Calculated properties

compound; space group; case; functional; remark; γ_surf [J/m²]; experiment
V; Im-3m; (110) surface, 12.7 Å film; PET-MAD-S 1.6 (machine-learned potential); -; 2.6; V (bcc, Im-3m): mean surface energy 2.5 J/m²
FeCo₂Pt₃; C2/m, monoclinic; (010) surface plane, d_slab = 3.8 Å; WC; doubtful: it includes the strain energy of another functional's geometry; 2.7; -
Hf2TiN3; P-3m1; (10-10) surface, 8.1 Å film; PET-OMAD-S (machine-learned potential); -; 2.9; -
PdAs₂; Pa3̄, cubic; (001) surface plane, d_slab = 8.9 Å; LDA; -; 1.1; -
CuGaPCl; R3m, rhombohedral; (112̄0) surface plane, d_slab = 3.9 Å; SevenNet-l3i5+D3(BJ) (machine-learned potential); -; 0.6; -
NiSn; Pnma; (001) surface, 8.7 Å film; r²SCAN+rVV10; -; 1.4; -
B2 TiRu; Pm3̄m, cubic; (110) surface plane, d_slab = 13.1 Å; r2SCAN; doubtful: it includes the strain energy of another functional's geometry; 2.8; -
rock-salt TiN; -; (001) surface plane, d_slab = 12.8 Å; PET-MAD-S 1.6 (machine-learned potential); -; 1.3; -